Calculated properties

Calculations on the O-Zr pair (O_i–Zr_La) in hexagonal lanthanum oxide (space group P-3m1) (charge +2, spin 1/2, about C1 symmetry, nucleus: La with 7 O at 2.34 to 2.74 Å, 4.76 Å from the atom with the most spin) with DD-PBE0 on HSE06 geometries (remark: the isotropic part lacks core polarization) yield an A_iso(¹³⁹La) of 11.0 MHz and a ¹³⁹La dipolar hyperfine term A_dip (A∥ = A_iso + 2A_dip) of 3.66 MHz.
Calculations on La on Zr's site next to interstitial H in ZrSiO4 (space group I41/amd) (charge +1, spin 1/2, about C1 symmetry, nucleus: La with 8 O at 2.29 to 2.58 Å, part of the defect, 2.58 Å from the atom with the most spin) with HSE06 (remark: this charge is never the stable one; the isotropic part lacks core polarization) yield an A_iso(¹³⁹La) of -7.56 MHz and a ¹³⁹La dipolar hyperfine term A_dip (A∥ = A_iso + 2A_dip) of 20.5 MHz.
Calculations on the H-La pair (H_i–La_Hf) in ordered Hf0.5Zr0.5O2 (space group Pc) (polar orthorhombic phase, Hf and Zr in alternate (001) planes, charge +1, spin 1/2, about C1 symmetry, nucleus: La with 8 O at 2.30 to 2.94 Å and 1 H at 2.92 Å, part of the defect, 2.31 Å from the atom with the most spin) with HSE06 (remark: a lower, rearranged state exists; the isotropic part lacks core polarization) yield an A_iso(¹³⁹La) of 127 MHz and a ¹³⁹La dipolar hyperfine term A_dip (A∥ = A_iso + 2A_dip) of 48.3 MHz.